Computed values

We ran hybrid DFT (HSE06) on the F_O–V_O center in HfO2 (hafnium oxide) in Pca2_1 (charge 0, spin 1/2, on the O site with 3 Hf at a mean 2.10 Å and the O site with 4 Hf at a mean 2.18 Å, about C1 symmetry, nucleus: Hf with 7 O at 2.04 to 2.27 Å, 3.49 Å from the atom with the most spin) (remark: the electron may be partly the host's own) and found that its net spin on the atom (in its Voronoi cell) is 0.006 electrons and its net d spin on the atom (in its PAW sphere) is 0.006 electrons. When a C atom (in C2H5S; bonded to 3 H and C) of reacted EtSH (split into C2H5S (on La) and H (on O)) on bare (0001)-oriented slab of hexagonal La2O3 (coverage 0.83 per nm²) is calculated with r2SCAN ΔSCF on r2SCAN+rVV10 geometries (remark: not checked against measurements; other products may be lower; a little less sure, as it converged slowly), the core-level C 1s binding-energy shift (relative to C bonded to 3 H and C in gaseous EtSH) is -1.44 eV and the final-state (screening) part of the C 1s shift (relative to C bonded to 3 H and C in gaseous EtSH) is -1.09 eV. When an extra Ni atom in phosphosilicate glass with one P to eight Si (charge 0, mean over cells' lowest sites) is calculated with HSE06 on r2SCAN geometries (remark: not checked against measurements; the glass is a bond-switching model), the solution energy (against a free Ni atom) is -1.49 eV. When an O atom (bonded to 2 In and 2 Zn; to 2 In and 1 Zn without the defect; 2.55 Å from the defect) at interstitial H (charge -1; as H on metal; nearest metals In at 1.8 Å, Zn at 1.9 Å, Zn at 2.1 Å, In at 2.9 Å and In at 2.9 Å) in amorphous In-Zn mixed oxide with a molar In-to-Zn ratio of 1:2 is calculated with DFT (r2SCAN) (remark: not checked against measurements; a learned potential made the glass; usually not the lowest form at this charge; without the cell's charged background, about 0.2 eV higher per unit of positive charge; with the core hole its sign may differ), the initial-state O 1s binding-energy shift (relative to its element's mean in the defect-free film) is -0.47 eV and the initial-state O 1s binding-energy shift (relative to the same atom without the defect) is -0.22 eV. We ran transition-state theory with Eckart tunneling on ωB97M-V//ωB97X-D3(BJ) on the gas-phase abstraction Ir(cod)Cp + H → Ir(cyclo[CH2CH2CHCHCH2CHCHCH])Cp + H2 (cod: 1,5-cyclooctadiene) (remark: not checked against measurements) and found that its log10 of the rate constant in cm³ molecule⁻¹ s⁻¹ (100 °C, high-pressure limit) is -13.1, its log10 of the rate constant in cm³ molecule⁻¹ s⁻¹ (200 °C, high-pressure limit) is -12.6, its log10 of the rate constant in cm³ molecule⁻¹ s⁻¹ (300 °C, high-pressure limit) is -12.3 and its log10 of the rate constant in cm³ molecule⁻¹ s⁻¹ (400 °C, high-pressure limit) is -12.0. When polar orthorhombic (Pca21) ZrO2 with Ba on 3.12% of the cation sites and Mo on 3.12% of the cation sites (stress-free, one quasi-random Zr30BaMoO64 cell) is calculated with hybrid DFT (HSE06) (remark: not checked against measurements), the lattice constant a is 5.340 Å, the lattice constant b is 5.082 Å and the lattice constant c is 5.119 Å. We ran binary-encounter-Bethe (BEB) theory on G0W0 levels//ωB97X-D3(BJ) on gaseous Ir(CO)(NO) (name: carbonyl(nitrosyl)iridium) (remark: not checked against measurements) and found that its total electron-impact ionization cross section at 70 eV is 13.1 Å², its total electron-impact ionization cross section at 100 eV is 13.0 Å², its total electron-impact ionization cross section at 200 eV is 10.8 Å², its total electron-impact ionization cross section at 500 eV is 6.59 Å² and its total electron-impact ionization cross section at 1000 eV is 4.06 Å². We ran r2SCAN+rVV10 on the band of the rock of CH3 bonded to Al and Ru (the lower in wavenumber of 2 such; one mode per cell) at the reacting site after the step AlMe3 → AlMe2* + Me* on clean (0001) surface of ruthenium (1.0 nm² cell) (remark: not checked against measurements; the product may have lower forms) and found that its infrared intensity (per cell, field normal to the surface) is 3.4 km/mol.